Simulation summary

SiS (Cmc21, orthorhombic); GW (G0W0 from r²SCAN); theoretical minimum direct energy gap: 1.26 eV; quasi-particle pole strength at the valence band top: 0.75; Z factor at the conduction band edge: 0.76
LiMgScF6 (P42nm, tetragonal); HSE06; theoretical minimum direct energy gap: 9.17 eV; theoretical energy gap including spin-orbit interaction: 9.17 eV